Simulation summary

## GaN (P63mc) with Y on 6.25% of the Ga sites (2.7×10²¹ cm⁻³), periodic array of neutral dopants, at the undoped r2SCAN lattice, no spin-orbit coupling
TASK on r²SCAN geometries results
remark: not checked against measurements
number of mobile carriers per dopant in the bands of the host: 0.00

## α-Ga2O3 (R-3c) with W on 6.25% of the Ga sites (2.6×10²¹ cm⁻³), periodic array of neutral dopants, at the undoped r2SCAN lattice, no spin-orbit coupling
HSE06 on r²SCAN geometries results
remark: not checked against measurements; one dopant per cell can't show mixed charge states
number of mobile carriers per dopant in the bands of the host: 0.00

## Tl-doped GaP (F-43m, 7.7×10²⁰ cm⁻³, 3.12% of Ga sites substituted), periodic array of neutral dopants, at the undoped r2SCAN lattice, no spin-orbit coupling
TASK on r²SCAN geometries results
remark: not checked against measurements
number of mobile carriers per dopant in the bands of the host: 0.00

## hexagonal 2H-MoS2 (P63/mmc) with S sites 1.56% occupied by Cl (5.8×10²⁰ dopants/cm³), bulk layered crystal, periodic array of neutral dopants, at the undoped r2SCAN+rVV10 lattice, site symmetry m, no spin-orbit coupling
r²SCAN on r²SCAN+rVV10 geometries results
remark: not checked against measurements; another form is close in energy, and other methods may prefer it; one dopant per cell can't show mixed charge states
number of mobile carriers per dopant in the bands of the host: 0.00